In₂GaAs₃ in C222₁, #20, (110) slab, 11.3-Å-thick slab; DFT-PBEsol; IP: 4.68 eV
Al2NP in Pmc21, (110) surface, 6.0 Å film; HLE17; IP: 6.68 eV
LiSrBi in P4/nmm, #129, (100) slab, 4.8-Å-thick slab; PBEsol+D3(BJ); IP: 3.02 eV
WMoSSe₃ in Pmc2₁, #26, two-dimensional structure, 2-layer; TASK (remark: doubtful); IP: 5.54 eV
LuScS₂Br₂, neutral Lu vacancy in a sheet, 36 atoms per supercell; HISS (remark: doubtful); IP: 7.59 eV
ScSb₅Se₆Te₃ in Cm, #8, two-dimensional structure, layer number N = 1; DFT (LDA) (remark: doubtful); IP: 4.81 eV
K₂PtSb₂ in Cmcm, #63, (010) slab, 14.5-Å-thick slab; SCAN+rVV10; IP: 2.57 eV
HgZn₂Te₃ in Imm2, #44, (010) slab, 13.2-Å-thick slab; DFT-PBEsol; IP: 4.95 eV
CsCo3O6 in C2/m, (010) surface, 8.4 Å film; r2SCAN+rVV10; IP: 5.63 eV
ScAlTa₂O₈ in Cmmm, #65, (010) slab, 10.1-Å-thick slab; DFT-PBEsol; IP: 6.99 eV
Hf₃Zr₂S₅Se₅ in Cm, #8, two-dimensional structure, layer number N = 1; r2SCAN+D3(BJ); IP: 6.13 eV
NbO₂I, two-dimensional structure; MGGAC; IP: 6.37 eV
Cd₃ZnS₄ in R3m, #160, (11-20) slab, 10.1-Å-thick slab; hybrid DFT (HSE06); IP: 6.58 eV
Cd3Zn2S5 in C2, (100) surface, 8.9 Å film; DFT (r2SCAN); IP: 6.28 eV
PbSnSSe in Pm, #6, two-dimensional structure, 2-layer; GAM (remark: doubtful); IP: 4.82 eV
Sr₂HgGe in Fm-3m, #225, (110) slab, 10.9-Å-thick slab; HSEsol+SOC; IP: 3.00 eV
MgAc₂O₄ in I4/mmm, #139, (100) slab, 3.9-Å-thick slab; DFT-PBEsol; IP: 4.16 eV
Mg₂Zn₃S₄Te in R3m, #160, (11-20) slab, 3.9-Å-thick slab; r2SCAN+rVV10; IP: 6.20 eV
CdHgS₂ in Pna2₁, #33, (100) slab, 7.2-Å-thick slab; TASK; IP: 5.92 eV
RbKSc₂As₂O in I4mm, #107, (100) slab, 8.7-Å-thick slab; DFT (r2SCAN); IP: 1.94 eV
TlZnCl₃ in C2/m, #12, (001) slab, 14.6-Å-thick slab; DFT-PBEsol; IP: 6.95 eV
Ga5N2P2Sb in R3m, (11-20) surface, 3.6 Å film; HISS+SOC (remark: doubtful: this k-mesh is coarse for a metal); IP: 5.95 eV
Rb₂CaBr₄ in C2/m, #12, (110) slab, 8.2-Å-thick slab; hybrid DFT (HSE06); IP: 7.18 eV
Ga₃NPSb in Cm, #8, (010) slab, 5.6-Å-thick slab; HISS; IP: 5.76 eV